Crystal & Case & Theory & Remark & net Bader charge of the krypton atom [e] & Maximum atomic displacement of the glass [Å] & Glass strain energy [eV] \\
\hline
OSG network (SiCOH) of composition Si$_{22}$C$_{22}$O$_{33}$H$_{66}$ with as many CH3 groups as silicon atoms & one Kr atom, guest stationary in the most stable position of one cell, its centre 2.09 Å from the nearest atom of the empty glass, nearest guest–host pair Kr–H at 2.81 Å & r²SCAN+rVV10 & the glass is a bond-switching model & 0.01 & 0.91 & 0.10 \\
LaAlO$_{3}$ glass & one Kr atom, at one cell's bottleneck, in a ring of 2 Al, 2 La and 4 O atoms, centred 2.11 Å from the nearest atom of the undisturbed glass, closest contact Kr to O 2.54 Å, at the transition state & r²SCAN+rVV10 & a learned potential made the glass; bonds of the glass change; a lower path may be missing & -0.02 & 0.71 & 1.73 \\